DFT results

amorphous ternary oxide containing gallium and zinc in a mole ratio of 1 to 5, Zn atom (bonded to 3 O; 3.54 Å from the defect) at interstitial H (charge -1; as a hydroxyl; nearest metals Zn at 2.5 Å, Zn at 2.5 Å, Zn at 2.6 Å, Zn at 2.6 Å and Zn at 2.9 Å) by DFT (r2SCAN) (remark: such values missed their lab check; a learned potential made the glass; it may ionize in a larger cell; metals trap two of the electrons, and in HSE06 such forms are almost never as stable as charge +1; includes a lasting rearrangement of the glass) → zinc-67 quadrupolar coupling C_Q 14.0 MHz, η<sub>Q</sub> 0.82
hafnium silicate [I4<sub>1</sub>/amd, #141], La<sub>Hf</sub>-La<sub>Hf</sub> pair, charge 0, spin 1, about C1 symmetry, nucleus: La with 8 O at 2.26 to 2.48 Å, part of the defect, 4.83 Å from the atom with the most spin by DD-PBE0 on HSE06 geometries (remark: the defect's images may have set the spin's place; the isotropic part lacks core polarization) → ¹³⁹La isotropic hyperfine coupling constant -0.56 MHz, anisotropic ¹³⁹La hyperfine coupling constant b (A∥ = a + 2b) 19.5 MHz